a free-standing (110) film of 8 cation layers cut from monoclinic (P21/c) HfO2, with 2 × (O replaced by 2 F) on each face per 38 Å² cell by r²SCAN+rVV10 (remark: not checked against measurements) → cation-plane spacing d(1–2), numbered from the outermost plane, mean of top and bottom 1.556 Å, cation-plane spacing d(2–3), numbered from the outermost plane, mean of top and bottom 2.059 Å, cation-plane spacing d(3–4), numbered from the outermost plane, mean of top and bottom 1.533 Å, cation-plane spacing d(4–5), numbered from the outermost plane, mean of top and bottom 2.081 Å